[ωB97M-V//ωB97X-D3(BJ)] gas-phase dissociative ionization e⁻ + WF5(OEt) → WF5⁺ + OEt + 2 e⁻ (remark: not checked against measurements; a structure keeps a stray imaginary mode): 0 K thermochemical limit for the reaction = 12.91 eV
[ωB97M-V//ωB97X-D3(BJ)] neutral loss of OH on electron ionization of gaseous Sc(OH)2 (products: Sc(OH)⁺ + OH + 2 e⁻) (remark: not checked against measurements; unsure, as CCSD(T) disagrees): 0 K thermochemical limit for the reaction = 11.22 eV
[r²SCAN-D4//ωB97X-D3(BJ)] dissociative electron capture by gaseous InCl2I to give InClI⁻ and atomic chlorine (remark: not checked against measurements): 0 K thermochemical limit for the reaction = 0.39 eV
[PBE0-D3(BJ)//ωB97X-D3(BJ)] gas-phase ion-pair formation e⁻ + WCp(CO)2 → W(CO)2⁺ + Cp⁻ + e⁻ (remark: not checked against measurements; a ground state's spin is unsure): 0 K thermochemical limit for the reaction = 10.46 eV
[ωB97M-V//ωB97X-D3(BJ)] dissociative electron capture by gaseous HfO(OH) to give Hf(OH)⁻ and atomic oxygen (remark: not checked against measurements; an electronic state is unsure): 0 K thermochemical limit for the reaction = 7.32 eV
[B2GP-PLYP-D3(BJ)//ωB97X-D3(BJ)] the gas-phase dissociative ionization e⁻ + InCl2(dmp) → InCl2 + dmp⁺ (rearranged) + 2 e⁻, dmp: 3-dimethylaminopropyl (remark: not checked against measurements): 0 K thermochemical limit for the reaction = 8.52 eV
[ωB97M-V//ωB97X-D3(BJ)] gas-phase DI channel e⁻ + AlCl3(OH2) → 2e⁻ + AlCl2(OH2)⁺ + Cl (remark: not checked against measurements): 0 K thermochemical limit for the reaction = 11.52 eV
[CCSD(T)//ωB97X-D3(BJ)] the gas-phase ion-pair formation e⁻ + HN3 → NNN⁺ + H⁻ + e⁻, parent molecule: hydrazoic acid (remark: not checked against measurements): 0 K thermochemical limit for the reaction = 14.07 eV
[PBE0-D3(BJ)//ωB97X-D3(BJ)] gas-phase ion-pair dissociation e⁻ + CrO2F → CrOF⁺ + O⁻ + e⁻ (remark: not checked against measurements): 0 K thermochemical limit for the reaction = 12.31 eV
[ωB97M-V//ωB97X-D3(BJ)] the gas-phase dissociative electron attachment e⁻ + TiCl3(OH) → TiCl3⁻ + OH (remark: not checked against measurements; unsure, as CCSD(T) disagrees): 0 K thermochemical limit for the reaction = 2.01 eV
[CCSD(T)//ωB97X-D3(BJ)] neutral loss of SH on electron ionization of gaseous Zr(SH)2 (products: Zr(SH)⁺ + SH + 2 e⁻) (remark: not checked against measurements; a ground state's spin is unsure): 0 K thermochemical limit for the reaction = 10.51 eV
[r²SCAN-D4//ωB97X-D3(BJ)] gas-phase ion-pair formation e⁻ + AlH3(thf) → AlH2(thf)⁺ + H⁻ + e⁻, thf: tetrahydrofuran (remark: not checked against measurements): 0 K thermochemical limit for the reaction = 8.00 eV
[ωB97M-V//ωB97X-D3(BJ)] the gas-phase ion-pair formation e⁻ + ReOF2 → ReOF⁺ + F⁻ + e⁻ (remark: not checked against measurements): 0 K thermochemical limit for the reaction = 11.39 eV
[B2GP-PLYP-D3(BJ)//ωB97X-D3(BJ)] capture of a free electron by vapor-phase ZrCl(NH2) with dissociation to ZrCl⁻ + NH2 (remark: not checked against measurements; a ground state's spin is unsure; spin-contaminated): 0 K thermochemical limit for the reaction = 3.46 eV
[r²SCAN-D4//ωB97X-D3(BJ)] dissociative ionization of gaseous Rh(CO)3 by electron impact to give Rh(CO)2 + CO⁺ + 2 e⁻ (remark: not checked against measurements): 0 K thermochemical limit for the reaction = 15.43 eV
[r²SCAN-D4//ωB97X-D3(BJ)] gas-phase dissociative ionization e⁻ + OiPr → Me2CO⁺ + H + 2 e⁻, parent molecule: isopropoxyl radical (remark: not checked against measurements): 0 K thermochemical limit for the reaction = 9.88 eV
[ωB97M-V//ωB97X-D3(BJ)] gas-phase DI channel e⁻ + CrOCl2 → 2e⁻ + CrCl2⁺ + O (remark: not checked against measurements; unsure, as CCSD(T) disagrees): 0 K thermochemical limit for the reaction = 14.19 eV
[r²SCAN-D4//ωB97X-D3(BJ)] gas-phase dissociative electron attachment e⁻ + Fe(CO)4(CNMe) → Fe(CO)4⁻ + CNMe, CNMe: methyl isocyanide (remark: not checked against measurements; the double hybrid and the other functionals disagree): 0 K thermochemical limit for the reaction = -0.52 eV
[B2GP-PLYP-D3(BJ)//ωB97X-D3(BJ)] the gas-phase dissociative ionization e⁻ + Rh(CO)(N2) → Rh(N2) + CO⁺ + 2 e⁻ (remark: not checked against measurements): 0 K thermochemical limit for the reaction = 16.29 eV
[B2GP-PLYP-D3(BJ)//ωB97X-D3(BJ)] the gas-phase dissociative electron attachment e⁻ + CoOI → CoI + O⁻ (remark: not checked against measurements): 0 K thermochemical limit for the reaction = 2.67 eV
[PBE0-D3(BJ)//ωB97X-D3(BJ)] dissociative electron capture by gaseous C2H5Br to give C2H5⁻ and atomic bromine, parent molecule: bromoethane (remark: not checked against measurements): 0 K thermochemical limit for the reaction = 3.32 eV
[r²SCAN-D4//ωB97X-D3(BJ)] gas-phase dissociative ionization e⁻ + SnMe2(NH2)2 → SnMe2(NH2)⁺ + NH2 + 2 e⁻ (remark: not checked against measurements): 0 K thermochemical limit for the reaction = 9.23 eV
[ωB97M-V//ωB97X-D3(BJ)] dissociative electron attachment to gas-phase ZnS yielding S⁻ and Zn (remark: not checked against measurements): 0 K thermochemical limit for the reaction = -0.80 eV
[CCSD(T)//ωB97X-D3(BJ)] the gas-phase dissociative ionization e⁻ + InH2(NEtMe) → InH(NEtMe)⁺ + H + 2 e⁻ (remark: not checked against measurements): 0 K thermochemical limit for the reaction = 9.29 eV
[ωB97M-V//ωB97X-D3(BJ)] gas-phase dissociative electron attachment e⁻ + ZnHPh → ZnPh + H⁻ (remark: not checked against measurements): 0 K thermochemical limit for the reaction = 2.63 eV
[PBE0-D3(BJ)//ωB97X-D3(BJ)] capture of a free electron by vapor-phase SnCl2(NH2)2 with dissociation to SnCl2(NH2)⁻ + NH2 (remark: not checked against measurements): 0 K thermochemical limit for the reaction = -0.39 eV
[PBE0-D3(BJ)//ωB97X-D3(BJ)] the gas-phase ion-pair formation e⁻ + Hf(OEt)3 → Hf(OEt)2⁺ + OEt⁻ + e⁻ (remark: not checked against measurements): 0 K thermochemical limit for the reaction = 9.27 eV
[ωB97M-V//ωB97X-D3(BJ)] the gas-phase dissociative ionization e⁻ + MoCl5(SMe) → MoCl4(SMe)⁺ (rearranged) + Cl + 2 e⁻ (remark: not checked against measurements; spin-contaminated): 0 K thermochemical limit for the reaction = 9.54 eV
[PBE0-D3(BJ)//ωB97X-D3(BJ)] ion-pair dissociation of gaseous Pd(CO) into Pd⁻ and CO⁺ by electron impact (remark: not checked against measurements): 0 K thermochemical limit for the reaction = 15.37 eV
[PBE0-D3(BJ)//ωB97X-D3(BJ)] gas-phase dissociative ionization e⁻ + Si(OMe)3(OPh) → Si(OMe)2(OPh)⁺ + OCH3 + 2 e⁻ (remark: not checked against measurements): 0 K thermochemical limit for the reaction = 11.29 eV
[ωB97M-V//ωB97X-D3(BJ)] the gas-phase dissociative ionization e⁻ + Ga(SiMe3)Cl2 → GaCl2 + SiMe3⁺ + 2 e⁻ (remark: not checked against measurements): 0 K thermochemical limit for the reaction = 9.24 eV
[B2GP-PLYP-D3(BJ)//ωB97X-D3(BJ)] gas-phase dissociative electron attachment e⁻ + AlMe2(SiCl3) → AlMe(SiCl3) + CH3⁻ (remark: not checked against measurements): 0 K thermochemical limit for the reaction = 3.43 eV